Calculated properties

HSE06 with spin–orbit coupling gives electrons in dolomite-type CaSn(BO₃)₂ a Seebeck coefficient α for a doping density of 1e+18/cm³ at 300 K of -452 μV K⁻¹, a Seebeck coefficient α for a doping density of 1e+19/cm³ at 300 K of -258 μV K⁻¹, a Seebeck coefficient α for a doping density of 1e+20/cm³ at 300 K of -97 μV K⁻¹ and a Seebeck coefficient α for a doping density of 1e+21/cm³ at 300 K of -30 μV K⁻¹. r2SCAN with spin–orbit coupling predicts that electrons in NaBa2ReO6 (Fm-3m) has a Seebeck coefficient α for a doping density of 1e+18/cm³ at 300 K of -608 μV K⁻¹, a Seebeck coefficient α for a doping density of 1e+19/cm³ at 300 K of -410 μV K⁻¹, a Seebeck coefficient α for a doping density of 1e+20/cm³ at 300 K of -219 μV K⁻¹ and a Seebeck coefficient α for a doping density of 1e+21/cm³ at 300 K of -73 μV K⁻¹. r2SCAN with spin–orbit coupling gives holes in tetragonal ZrOTe (P4/nmm, no. 129) (remark: The undoped crystal's own electrons and holes change the coefficient by 10 μV/K or more up to 10¹⁸ per cm³ at 600 K and up to 10¹⁹ at 900 K, and the second set's often at heavier doping and lower temperature too. Those values hang on the gap, and on giving electrons and holes the same relaxation time. r2SCAN usually makes a gap too narrow. HSE06 gives these bands a gap of 1.03 eV) a Seebeck coefficient α for a doping density of 1e+18/cm³ at 300 K of 423 μV K⁻¹, a Seebeck coefficient α for a doping density of 1e+19/cm³ at 300 K of 236 μV K⁻¹, a Seebeck coefficient α for a doping density of 1e+20/cm³ at 300 K of 118 μV K⁻¹ and a Seebeck coefficient α for a doping density of 1e+21/cm³ at 300 K of 52 μV K⁻¹. r2SCAN with spin–orbit coupling predicts that electrons in orthorhombic AgTaS₃ (Cmcm, no. 63) (remark: The undoped crystal's own electrons and holes change the coefficient by 10 μV/K or more up to 10¹⁹ per cm³ at 300 K, up to 10²⁰ at 600 K and up to 10²⁰ at 900 K, and the second set's often at heavier doping and lower temperature too. Those values, of which some even have their sign reversed, hang on the gap, and on giving electrons and holes the same relaxation time. r2SCAN usually makes a gap too narrow. HSE06 gives these bands a gap of 0.41 eV) has a Seebeck coefficient α for a doping density of 1e+18/cm³ at 300 K of 16 μV K⁻¹, a Seebeck coefficient α for a doping density of 1e+19/cm³ at 300 K of -86 μV K⁻¹, a Seebeck coefficient α for a doping density of 1e+20/cm³ at 300 K of -72 μV K⁻¹ and a Seebeck coefficient α for a doping density of 1e+21/cm³ at 300 K of -28 μV K⁻¹. HSE06 with spin–orbit coupling gives electrons in rhombohedral Sb₂Te₂S (R3̄m, no. 166) a Seebeck coefficient α for a doping density of 1e+18/cm³ at 300 K of -171 μV K⁻¹, a Seebeck coefficient α for a doping density of 1e+19/cm³ at 300 K of -78 μV K⁻¹ and a Seebeck coefficient α for a doping density of 1e+20/cm³ at 300 K of -45 μV K⁻¹. HSE06 with spin–orbit coupling predicts that holes in orthorhombic BaY₂MgO₅ (Immm, no. 71) has a Seebeck coefficient α for a doping density of 1e+18/cm³ at 300 K of 745 μV K⁻¹, a Seebeck coefficient α for a doping density of 1e+19/cm³ at 300 K of 546 μV K⁻¹, a Seebeck coefficient α for a doping density of 1e+20/cm³ at 300 K of 348 μV K⁻¹ and a Seebeck coefficient α for a doping density of 1e+21/cm³ at 300 K of 152 μV K⁻¹. r2SCAN with spin–orbit coupling predicts that electrons in CdCN2 (R-3m) has a Seebeck coefficient α for a doping density of 1e+18/cm³ at 300 K of -496 μV K⁻¹, a Seebeck coefficient α for a doping density of 1e+19/cm³ at 300 K of -307 μV K⁻¹, a Seebeck coefficient α for a doping density of 1e+20/cm³ at 300 K of -162 μV K⁻¹ and a Seebeck coefficient α for a doping density of 1e+21/cm³ at 300 K of -54 μV K⁻¹. HSE06 gives electrons in antiperovskite Dy₃AlC a Seebeck coefficient α for a doping density of 1e+18/cm³ at 300 K of -29 μV K⁻¹, a Seebeck coefficient α for a doping density of 1e+19/cm³ at 300 K of -31 μV K⁻¹, a Seebeck coefficient α for a doping density of 1e+20/cm³ at 300 K of -42 μV K⁻¹ and a Seebeck coefficient α for a doping density of 1e+21/cm³ at 300 K of -29 μV K⁻¹. r2SCAN with spin–orbit coupling gives electrons in orthorhombic Sr₂Sn (Pnma, no. 62) (remark: The undoped crystal's own electrons and holes change the coefficient by 10 μV/K or more up to 10¹⁸ per cm³ at 600 K and up to 10¹⁹ at 900 K, and the second set's often at heavier doping and lower temperature too. Those values hang on the gap, and on giving electrons and holes the same relaxation time. r2SCAN usually makes a gap too narrow. HSE06 gives these bands a gap of 0.57 eV) a Seebeck coefficient α for a doping density of 1e+18/cm³ at 300 K of -348 μV K⁻¹, a Seebeck coefficient α for a doping density of 1e+19/cm³ at 300 K of -166 μV K⁻¹, a Seebeck coefficient α for a doping density of 1e+20/cm³ at 300 K of -80 μV K⁻¹ and a Seebeck coefficient α for a doping density of 1e+21/cm³ at 300 K of -33 μV K⁻¹. HSE06 with spin–orbit coupling predicts that holes in orthorhombic Y₃AsO₇ (Cmcm, no. 63) has a Seebeck coefficient α for a doping density of 1e+18/cm³ at 300 K of 560 μV K⁻¹, a Seebeck coefficient α for a doping density of 1e+19/cm³ at 300 K of 363 μV K⁻¹, a Seebeck coefficient α for a doping density of 1e+20/cm³ at 300 K of 177 μV K⁻¹ and a Seebeck coefficient α for a doping density of 1e+21/cm³ at 300 K of 55 μV K⁻¹. HSE06 with spin–orbit coupling gives holes in monoclinic Ag₂ZnIn₂S₅ (Cm, no. 8) a Seebeck coefficient α for a doping density of 1e+18/cm³ at 300 K of 532 μV K⁻¹, a Seebeck coefficient α for a doping density of 1e+19/cm³ at 300 K of 334 μV K⁻¹, a Seebeck coefficient α for a doping density of 1e+20/cm³ at 300 K of 140 μV K⁻¹ and a Seebeck coefficient α for a doping density of 1e+21/cm³ at 300 K of 23 μV K⁻¹. r2SCAN with spin–orbit coupling predicts that holes in tetragonal MgAu₂O₄ (I4₁/a, no. 88) has a Seebeck coefficient α for a doping density of 1e+18/cm³ at 300 K of 646 μV K⁻¹, a Seebeck coefficient α for a doping density of 1e+19/cm³ at 300 K of 451 μV K⁻¹, a Seebeck coefficient α for a doping density of 1e+20/cm³ at 300 K of 283 μV K⁻¹ and a Seebeck coefficient α for a doping density of 1e+21/cm³ at 300 K of 153 μV K⁻¹. HSE06 with spin–orbit coupling gives electrons in monoclinic SrBiF₇ (P2₁/m, no. 11) a Seebeck coefficient α for a doping density of 1e+18/cm³ at 300 K of -480 μV K⁻¹, a Seebeck coefficient α for a doping density of 1e+19/cm³ at 300 K of -285 μV K⁻¹, a Seebeck coefficient α for a doping density of 1e+20/cm³ at 300 K of -115 μV K⁻¹ and a Seebeck coefficient α for a doping density of 1e+21/cm³ at 300 K of -29 μV K⁻¹. r2SCAN with spin–orbit coupling predicts that holes in Sc2GeO5 (C2/c) (remark: The holes are so heavy that they may hop rather than move in bands, which the calculation assumes) has a Seebeck coefficient α for a doping density of 1e+18/cm³ at 300 K of 734 μV K⁻¹, a Seebeck coefficient α for a doping density of 1e+19/cm³ at 300 K of 535 μV K⁻¹, a Seebeck coefficient α for a doping density of 1e+20/cm³ at 300 K of 336 μV K⁻¹ and a Seebeck coefficient α for a doping density of 1e+21/cm³ at 300 K of 131 μV K⁻¹. r2SCAN with spin–orbit coupling gives holes in cubic CaPtSi (P2₁3, no. 198) (remark: The undoped crystal's own electrons and holes change the coefficient by 10 μV/K or more up to 10²¹ per cm³ at 300 K, up to 10²¹ at 600 K and up to 10²¹ at 900 K, and the second set's often at heavier doping and lower temperature too. Those values hang on the overlap, and on giving electrons and holes the same relaxation time. HSE06 gives these bands no gap) a Seebeck coefficient α for a doping density of 1e+18/cm³ at 300 K of 8 μV K⁻¹, a Seebeck coefficient α for a doping density of 1e+19/cm³ at 300 K of 8 μV K⁻¹, a Seebeck coefficient α for a doping density of 1e+20/cm³ at 300 K of 8 μV K⁻¹ and a Seebeck coefficient α for a doping density of 1e+21/cm³ at 300 K of 8 μV K⁻¹. HSE06 with spin–orbit coupling gives holes in ScP3O9 (Cc) (remark: The holes are so heavy that they may hop rather than move in bands, which the calculation assumes) a Seebeck coefficient α for a doping density of 1e+18/cm³ at 300 K of 720 μV K⁻¹, a Seebeck coefficient α for a doping density of 1e+19/cm³ at 300 K of 522 μV K⁻¹, a Seebeck coefficient α for a doping density of 1e+20/cm³ at 300 K of 325 μV K⁻¹ and a Seebeck coefficient α for a doping density of 1e+21/cm³ at 300 K of 131 μV K⁻¹. r2SCAN with spin–orbit coupling predicts that holes in MgZn2O3 (Immm) has a Seebeck coefficient α for a doping density of 1e+18/cm³ at 300 K of 680 μV K⁻¹, a Seebeck coefficient α for a doping density of 1e+19/cm³ at 300 K of 482 μV K⁻¹, a Seebeck coefficient α for a doping density of 1e+20/cm³ at 300 K of 291 μV K⁻¹ and a Seebeck coefficient α for a doping density of 1e+21/cm³ at 300 K of 143 μV K⁻¹. HSE06 with spin–orbit coupling gives electrons in orthorhombic SrAl₂SiO₃N₂ (P2₁2₁2₁, no. 19) a Seebeck coefficient α for a doping density of 1e+18/cm³ at 300 K of -373 μV K⁻¹, a Seebeck coefficient α for a doping density of 1e+19/cm³ at 300 K of -185 μV K⁻¹ and a Seebeck coefficient α for a doping density of 1e+20/cm³ at 300 K of -54 μV K⁻¹. r2SCAN with spin–orbit coupling gives holes in trigonal Ca₃SeS₂ (P3̄m1, no. 164) a Seebeck coefficient α for a doping density of 1e+18/cm³ at 300 K of 456 μV K⁻¹, a Seebeck coefficient α for a doping density of 1e+19/cm³ at 300 K of 265 μV K⁻¹, a Seebeck coefficient α for a doping density of 1e+20/cm³ at 300 K of 121 μV K⁻¹ and a Seebeck coefficient α for a doping density of 1e+21/cm³ at 300 K of 40 μV K⁻¹. HSE06 with spin–orbit coupling predicts that holes in Mg4Se3S (Pm-3m) has a Seebeck coefficient α for a doping density of 1e+18/cm³ at 300 K of 558 μV K⁻¹, a Seebeck coefficient α for a doping density of 1e+19/cm³ at 300 K of 362 μV K⁻¹, a Seebeck coefficient α for a doping density of 1e+20/cm³ at 300 K of 182 μV K⁻¹ and a Seebeck coefficient α for a doping density of 1e+21/cm³ at 300 K of 67 μV K⁻¹. HSE06 with spin–orbit coupling predicts that holes in Ga2GeS (I-42d) has a Seebeck coefficient α for a doping density of 1e+18/cm³ at 300 K of 588 μV K⁻¹, a Seebeck coefficient α for a doping density of 1e+19/cm³ at 300 K of 395 μV K⁻¹, a Seebeck coefficient α for a doping density of 1e+20/cm³ at 300 K of 228 μV K⁻¹ and a Seebeck coefficient α for a doping density of 1e+21/cm³ at 300 K of 89 μV K⁻¹. r2SCAN with spin–orbit coupling gives holes in CaTiSi2O7 (C2) a Seebeck coefficient α for a doping density of 1e+18/cm³ at 300 K of 657 μV K⁻¹, a Seebeck coefficient α for a doping density of 1e+19/cm³ at 300 K of 459 μV K⁻¹, a Seebeck coefficient α for a doping density of 1e+20/cm³ at 300 K of 267 μV K⁻¹ and a Seebeck coefficient α for a doping density of 1e+21/cm³ at 300 K of 116 μV K⁻¹. r2SCAN with spin–orbit coupling gives holes in huntite-type erbium aluminum borate (remark: The holes are so heavy that they may hop rather than move in bands, which the calculation assumes) a Seebeck coefficient α for a doping density of 1e+18/cm³ at 300 K of 811 μV K⁻¹, a Seebeck coefficient α for a doping density of 1e+19/cm³ at 300 K of 613 μV K⁻¹, a Seebeck coefficient α for a doping density of 1e+20/cm³ at 300 K of 414 μV K⁻¹ and a Seebeck coefficient α for a doping density of 1e+21/cm³ at 300 K of 214 μV K⁻¹. HSE06 with spin–orbit coupling predicts that electrons in orthorhombic beryllium silicon nitride has a Seebeck coefficient α for a doping density of 1e+18/cm³ at 300 K of -456 μV K⁻¹, a Seebeck coefficient α for a doping density of 1e+19/cm³ at 300 K of -262 μV K⁻¹, a Seebeck coefficient α for a doping density of 1e+20/cm³ at 300 K of -98 μV K⁻¹ and a Seebeck coefficient α for a doping density of 1e+21/cm³ at 300 K of -43 μV K⁻¹.